Calculated properties

Calculations on V4(P4O13)(PO4)(P2O7) (P-1) with r2SCAN+U yield a compression modulus of 95 GPa.

Calculations on elpasolite cesium sodium yttrium fluoride (Fm-3m) with r2SCAN meta-GGA yield a compression modulus of 38 GPa.

With r2SCAN+U, we obtain for NiTiO3 (nickel titanate) (P1) a compression modulus of 200 GPa.

Calculations on Ti8VBi2 (C2/m) with r2SCAN meta-GGA yield a compression modulus of 95 GPa.

Calculations on V6IrAs (Pm-3) with r2SCAN meta-GGA yield a compression modulus of 225 GPa.

With r2SCAN meta-GGA, we obtain for La10Ge3Sb3 (P-62m) a compression modulus of 52 GPa.

Calculations on IrS2 (iridium disulfide) (C2/m) with r2SCAN meta-GGA yield a compression modulus of 120 GPa.

Calculations on delafossite platinum cobaltate with r2SCAN+U yield a compression modulus of 262 GPa.

With r2SCAN meta-GGA, we obtain for ThGe2 (thorium digermanide) (Cmmm) a compression modulus of 95 GPa.

With r2SCAN+U, we obtain for CeCu3Cr4O12 (Im-3) a compression modulus of 228 GPa.

With r2SCAN meta-GGA, we obtain for La4Al6O15 (C2/c) a compression modulus of 87 GPa.

Calculations on YHfCu2Ga2 (P-6m2) with r2SCAN meta-GGA yield a compression modulus of 107 GPa.

With r2SCAN meta-GGA, we obtain for La2MgSi2 (P4/mbm) a compression modulus of 65 GPa.

Calculations on Ca3WO6 (tricalcium tungstate) (C2/m) with r2SCAN meta-GGA yield a compression modulus of 130 GPa.

With r2SCAN meta-GGA, we obtain for Cs2NaFe(CN)6 (cesium sodium hexacyanoferrate(III)) (P2_1/c) a compression modulus of 21 GPa.

Calculations on Ba2CaAg6 (P6/mmm) with r2SCAN meta-GGA yield a compression modulus of 39 GPa.

Calculations on Ni12GaSi3 (P4/mmm) with r2SCAN meta-GGA yield a compression modulus of 230 GPa.

With r2SCAN meta-GGA, we obtain for SrCaAg2Zn2 (P-3m1) a compression modulus of 45 GPa.

With r2SCAN meta-GGA, we obtain for CrRh4Ga3 (R-3m) a compression modulus of 206 GPa.

Calculations on Ge2SeS (P21/m) with r2SCAN+rVV10 yield a compression modulus of 30 GPa.

Calculations on CrRh9Pt2 (P4/mmm) with r2SCAN meta-GGA yield a compression modulus of 262 GPa.

Calculations on Ti2Mn4Al3 (P-3m1) with r2SCAN meta-GGA yield a compression modulus of 91 GPa.

With r2SCAN meta-GGA, we obtain for ScZn2Ga (P4/mmm) a compression modulus of 87 GPa.

With r2SCAN+U, we obtain for Fe3TiSb2(PO4)6 (P1) a compression modulus of 61 GPa.